Computed values

crystal & space group & system & functional & remark & ionization potential [eV] & measured \\
\hline
GaInS$_{2}$ & Pmn2$_{1}$ & (100) facet, 5.7 Å film & WC & - & 5.49 & - \\
silver indium ditelluride (AgInTe$_{2}$) & R3m & (11$\bar{2}$0) facet, 4.6 Å film & GGA-PBEsol & - & 5.45 & - \\
GeSi$_{2}$Sn & R3m & (11$\bar{2}$0) facet, 8.1 Å film, hydrogen-capped & r²SCAN & - & 4.71 & - \\
zincblende gallium mononitride & F$\bar{4}$3m & (110) facet, 20.7 Å film & GGA-PBEsol & - & 5.82 & GaN (P63mc): ionisation energy = 7.5 eV (p-type; sum of electron affinity and band gap) \\
Cd$_{4}$HgS$_{5}$ & R3m & (11$\bar{2}$0) facet, 6.2 Å film & PBEsol+D3(BJ) & - & 5.67 & - \\
MoSSe & P$\bar{3}$m1 & free-standing 2D crystal, 3 layers & rev-vdW-DF2 & doubtful & 4.81 & - \\
YSc2AlN4 & R3m & (11-20) surface, 4.8 Å film & LDA & - & 3.88 & - \\
alpha-quartz silicon(IV) oxide & - & (0001) facet, 7.3 Å film & PBE+D3(BJ) & - & 8.55 & SiO2 (amorphous): ionisation energy = 9.4 eV \\
GeO$_{4}$Si & P2$_{1}$ & (100) facet, 4.4 Å film & LDA & - & 8.66 & - \\
α-PbF2 & Pnma & (001) surface, 11.5 Å film & GGA-PBE & - & 6.52 & - \\
CdMnS2 & Pmn21 & (100) surface, 8.2 Å film & GGA-PBEsol & - & 5.03 & - \\
Cd5S3Se2 & R3m & (11-20) surface, 4.3 Å film & revPBE+D3 & - & 5.87 & - \\